Q: What does rev-vdW-DF2 give for the reaction 2 Ru(tmm)(CO)3(g) + 7 SiH2Cl2(g) → Ru2Si3(s) + 4 SiCl2(g) + 4 C2H2(g) + 6 CO(g) + 6 H2(g) + 6 HCl(g) (tmm: trimethylenemethane) (remark: this method missed its lab check, putting depositions too far uphill)?
A: The electronic reaction energy ΔEr is 20.72 eV, the ΔG at 200 °C with each gas at 1 bar is 7.89 eV, the ΔG at 300 °C with each gas at 1 bar is 5.53 eV and the ΔG at 400 °C with each gas at 1 bar is 3.16 eV.

Task: estimate the rev-vdW-DF2 result for the reaction IrCl(CO)3(g) → Ir(s) + 1/2 Cl2(g) + 3 CO(g) (remark: this method missed its lab check, putting depositions too far uphill).
Answer: electronic reaction energy ΔEr 2.79 eV, ΔG at 200 °C with each gas at 1 bar 1.04 eV, ΔG at 300 °C with each gas at 1 bar 0.71 eV and ΔG at 400 °C with each gas at 1 bar 0.38 eV

Q: What does RPBE//rev-vdW-DF2 give for the reaction Ni(Me-amd)2(g) + 2 SiH3N(CH3)2(g) → NiSi2(s) + 2 HMe-amd(g) + 2 CH3NCH2(g) + 3 H2(g) (HMe-amd: N,N'-dimethylacetamidine, Me-amd: N,N'-dimethylacetamidinate) (remark: this method missed its lab check, putting depositions too far uphill)?
A: The electronic reaction energy ΔEr is -0.03 eV, the ΔG at 200 °C with each gas at 1 bar is -2.68 eV, the ΔG at 300 °C with each gas at 1 bar is -3.18 eV and the ΔG at 400 °C with each gas at 1 bar is -3.69 eV.

Task: estimate the rev-vdW-DF2 result for the reaction IrH(PF3)4(g) + 2 SiH2I2(g) → IrSi(s) + SiI4(g) + 4 PF3(g) + 5/2 H2(g) (remark: this method missed its lab check, putting depositions too far uphill).
Answer: electronic reaction energy ΔEr 0.48 eV, ΔG at 200 °C with each gas at 1 bar -2.77 eV, ΔG at 300 °C with each gas at 1 bar -3.38 eV and ΔG at 400 °C with each gas at 1 bar -3.98 eV

Task: estimate the RPBE//rev-vdW-DF2 result for the reaction RuSi(s) + SiH2Cl2(g) → 1/2 Ru2Si3(s) + 1/2 SiCl4(g) + H2(g) (remark: not checked against measurements).
Answer: electronic reaction energy ΔEr -0.23 eV, ΔG at 200 °C with each gas at 1 bar -0.40 eV, ΔG at 300 °C with each gas at 1 bar -0.43 eV and ΔG at 400 °C with each gas at 1 bar -0.46 eV

Q: What does r2SCAN+rVV10//rev-vdW-DF2 give for the reaction Ti(CH3CH(CH3)O)4(g) + 1/2 [AlI3]2(g) + 7/2 H2(g) → TiAl(s) + 4 CH3CH(CH3)OH(g) + 3 HI(g) (remark: this method missed its lab check, putting depositions too far uphill)?
A: The electronic reaction energy ΔEr is 6.91 eV, the ΔG at 200 °C with each gas at 1 bar is 5.41 eV, the ΔG at 300 °C with each gas at 1 bar is 5.05 eV and the ΔG at 400 °C with each gas at 1 bar is 4.72 eV.

Q: What does optB88-vdW//rev-vdW-DF2 give for conversion of one Mo(PF3)6(g) with 18 HCHO(g) to Mo(s), releasing 18 CO(g), 6 PH3(g) and 18 HF(g) (remark: this method missed its lab check, putting depositions too far uphill)?
A: The electronic reaction energy ΔEr is 19.03 eV, the ΔG at 200 °C with each gas at 1 bar is 0.86 eV, the ΔG at 300 °C with each gas at 1 bar is -2.51 eV and the ΔG at 400 °C with each gas at 1 bar is -5.88 eV.

Q: What does rev-vdW-DF2 give for TaCl5(g) + 5 Al(CH3)3(g) → Ta(s) + 5 Al(CH3)2Cl(g) + 5 CH3(g) (remark: this method missed its lab check, putting depositions too far uphill)?
A: The electronic reaction energy ΔEr is 6.94 eV, the ΔG at 200 °C with each gas at 1 bar is 3.72 eV, the ΔG at 300 °C with each gas at 1 bar is 3.14 eV and the ΔG at 400 °C with each gas at 1 bar is 2.56 eV.

Q: What does RPBE//rev-vdW-DF2 give for the reaction Ru(CH2CHCH2)2(cod)(g) + 14 HCOOH(g) → Ru(s) + 28 CO(g) + 25 H2(g) (cod: 1,5-cyclooctadiene) (remark: this method missed its lab check, putting depositions too far uphill)?
A: The electronic reaction energy ΔEr is 29.09 eV, the ΔG at 200 °C with each gas at 1 bar is -2.75 eV, the ΔG at 300 °C with each gas at 1 bar is -8.05 eV and the ΔG at 400 °C with each gas at 1 bar is -13.38 eV.

Q: What does optB88-vdW//rev-vdW-DF2 give for the reaction Co(iPr-amd)2(g) + Si2H6(g) → CoSi2(s) + 2 CH3CCH(g) + 4 CH3CN(g) + C2H4(g) + 8 H2(g) (iPr-amd: N,N'-diisopropylacetamidinate) (remark: this method missed its lab check, putting depositions too far uphill)?
A: The electronic reaction energy ΔEr is 8.56 eV, the ΔG at 200 °C with each gas at 1 bar is -2.17 eV, the ΔG at 300 °C with each gas at 1 bar is -4.03 eV and the ΔG at 400 °C with each gas at 1 bar is -5.90 eV.

Task: estimate the RPBE//rev-vdW-DF2 result for the reaction Ru(acac)2(CO)2(g) + 3/2 SiH3Cl(g) → RuSi(s) + 4/5 CH2CCCCH2(g) + 1/2 SiHCl3(g) + 2 CH3CHO(g) + 4 CO(g) + 17/5 H2(g) (acac: acetylacetonate) (remark: this method missed its lab check, putting depositions too far uphill).
Answer: electronic reaction energy ΔEr 6.09 eV, ΔG at 200 °C with each gas at 1 bar -0.66 eV, ΔG at 300 °C with each gas at 1 bar -1.87 eV and ΔG at 400 °C with each gas at 1 bar -3.09 eV

Task: estimate the RPBE//rev-vdW-DF2 result for the reaction 6 AlH3(N(CH3)3)(g) + Ru(CO)4(g) → RuAl6(s) + 6 N(CH3)3(g) + 4 CO(g) + 9 H2(g) (remark: this method missed its lab check, putting depositions too far uphill).
Answer: electronic reaction energy ΔEr -1.43 eV, ΔG at 200 °C with each gas at 1 bar -8.95 eV, ΔG at 300 °C with each gas at 1 bar -10.39 eV and ΔG at 400 °C with each gas at 1 bar -11.85 eV